Calculated properties

1. 4H-SiC, titanium substituting for silicon neighboring magnesium substituting for silicon (Ti_{Si}–Mg_{Si}), 4H polytype, charge -1, spin 1/2, on the quasi-cubic site of Si and the quasi-cubic site of Si, about C1 symmetry, nucleus: C with 3 Si at 1.85 to 1.87 Å and 1 Mg at 2.18 Å, with the most spin: r2SCAN on HSE06 geometries (remark: in a test radical the isotropic part was over 25% off the all-electron value) isotropic ¹³C hyperfine coupling constant 80.6 MHz, axial component b of the carbon-13 hyperfine tensor (A∥ = a + 2b) 50.2 MHz
2. cubic diamond (C), tin on a lattice site neighboring beryllium on a lattice site (Sn_{C}–Be_{C}), charge -1, spin 1/2, about C3v symmetry, nucleus: C with 4 C at 1.54 to 1.57 Å, 2.4 Å from the atom with the most spin, mean of 3 alike: HSE06 isotropic ¹³C hyperfine coupling constant 20.1 MHz, axial component b of the carbon-13 hyperfine tensor (A∥ = a + 2b) 0.82 MHz, N↑ − N↓ in the atom's Voronoi cell 0.010 electrons, s-orbital spin population in the atom's PAW sphere 0.003 electrons, spin-up minus spin-down p occupation in the atom's PAW sphere 0.003 electrons